r²SCAN+rVV10 predicts that a neutral fluorine vacancy (Vac$_{F}$) (site 3 of 6) in F12 Ni1 V2 in P$\bar{1}$ (supercell of 45 atoms) (remark: doubtful: a label or description may not fit the structure that was computed) has an average nearest-neighbor outward relaxation at the defect site of -0.064 Å and a displacement d$_{max}$ of the most displaced host atom of 2.404 Å.
vdW-DF2 gives a neutral gallium-on-tin antisite (Ga$_{Sn}$) in Al1 Ga5 Sn1 in P4/mmm (supercell of 28 atoms) a near-Fermi-level density of states (DOS, window half-width ≈ 0.4 eV) of 0.419 states/eV per atom.
r²SCAN gives the (100) surface of BaRh2Zn2 in I4/mmm (6.7 Å film) a near-Fermi-level density of states (DOS, window half-width ≈ 0.2 eV) of 0.606 states/eV per atom.
B3PW91 predicts that carbon incorporated on the nitrogen sublattice (C$_{N}$) (next to 2 Ge) in Ge1 N4 Y2 Zn1 in Pm (site fraction 1/16) has a computed largest E$_g$ near the Fermi energy of 2.206 eV, a computed energy gap between occupied and unoccupied states of 2.206 eV, a total spin magnetic moment of the cell of 1 μ_B and a largest atomic spin magnetic moment of 0.375 μ_B.